HSE06 hybrid DFT run on substitutional Al_N in the a-Ta2O5-based stack between TiN(001) electrodes, O excess 5.2 nm⁻², 1.5 Å from the electrode's outer plane at interface 1, at a site bonded to 5 Ti, 8.6×10¹³ per cm² (remark: one site in one model; the defect moves or rebonds away from this site; includes a wider rearrangement of the stack; only its sign was checked against measurements) finished: shift of the metal/oxide barrier for electrons (positive toward higher effective work function) = -0.57 eV
GGA-PBEsol run on F interstitial in a TiN(001)/monoclinic HfO2(010)/TiN(001) stack containing 7.5 additional O per nm², 2.4 Å inside the electrode from interface 1, 9.4×10¹³ per cm² (remark: one site in one model; the defect moves or rebonds away from this site; includes a wider rearrangement of the stack; only its sign was checked against measurements) finished: shift of the metal/oxide barrier for electrons (positive toward higher effective work function) = 0.02 eV